| Formula | Space group | lab value | Functional | Magnetization M [μB per atom] |
|---|---|---|---|---|
| manganese tantalum telluride MnTaTe4 | P2/m | - | r2SCAN+rVV10 | 0.67 |
| copper manganese selenide Cu3MnSe4 | P-43m | - | r²SCAN | 0.25 |
| niobium cobalt phosphide NbCo2P | Pnma | - | r²SCAN | 0.00 |
| Ti2Ni21B6 | Fm-3m | - | r²SCAN | 0.02 |
| cesium thallium technetium fluoride CsTlTcF6 | P4_2nm | - | r²SCAN | 0.33 |
| YMn2CP | Cmcm | - | r²SCAN | 0.00 |
| titanium vanadium antimonide Ti6VSb | Amm2 | - | r²SCAN | 0.00 |
| strontium chromium tin oxide SrCr2SnO6 | R3 | - | r2SCAN+U | 0.00 |
| Nb-Mo-Mn compound Nb5Mo4Mn | P4/mmm | - | r²SCAN | 0.00 |
| NpBr4 (neptunium(IV) bromide) | P2/c | - | r2SCAN+rVV10 | 0.60 |
| Na2TlReCl8 | P2/m | - | r2SCAN+rVV10 | 0.00 |
| cesium uranium niobium oxide CsUNb2O8 | P-3m1 | - | r2SCAN+U | 0.08 |
| Ba3SrYb2Re2O12 | Cm | - | r²SCAN | 0.10 |
| iron aluminum oxide FeAlO3 | Pna2_1 | saturation moment per atom 0.08 μB (orthorhombic, powder, approximate, spontaneous magnetization per Fe) | r2SCAN+U | 0.00 |
| potassium sodium plutonium oxide K2NaPuO5 | Immm | - | r2SCAN+U | 0.00 |
| lithium cobalt oxide Li4Co3O7 | P-1 | - | r2SCAN+U | 0.00 |
| Mn-Cu-Au compound MnCu4Au | Cmmm | - | r²SCAN | 0.00 |
| Hf-Ta-Fe compound Hf2TaFe | P4/mmm | - | r²SCAN | 0.13 |
| Cu2VO4(OH) | P2_12_12_1 | - | r2SCAN+U | 0.00 |
| Ca-Rh-Bi compound Ca5Rh2Bi | I4/mcm | - | r²SCAN | 0.04 |
| ScIn2VO6 | R3 | - | r2SCAN+U | 0.00 |
| BaNpTcO6 | P312 | - | r²SCAN | 0.00 |
| Co-Ir compound CoIr4 | R-3m | - | r²SCAN | 0.43 |
| zinc rhodium fluoride Zn2RhF8 | C2/m | - | r²SCAN | 0.09 |
| copper zinc plutonium oxide CuZnPu2O8 | Cmmm | - | r²SCAN | 0.25 |
| calcium nickel osmium oxide CaNiOs2O8 | Cmmm | - | r2SCAN+U | 0.00 |
| Mg-Mn-Pt compound Mg2MnPt9 | P4/mmm | - | r²SCAN | 0.35 |
| strontium zinc plutonium oxide SrZnPuO5 | C2/c | - | r²SCAN | 0.00 |
| Zr3Ti2Rh3 | Immm | - | r²SCAN | 0.14 |
| thallium cerium bismuth selenide Tl4CeBi3Se8 | R-3m | - | r2SCAN+rVV10 | 0.00 |
| calcium plutonium telluride Ca4PuTe5 | I4/mmm | - | r2SCAN+rVV10 | 0.60 |
| Gd2Ag2SeS3 | Cm | - | r²SCAN | 0.00 |